First-principles data

1. NbTi2SiC4 [#6]: DFT-PBEsol (remark: doubtful: the cells may differ in a second way, such as a distortion that only some of them made, so their differences needn't come from the stated change) energy of formation -0.1 eV per atom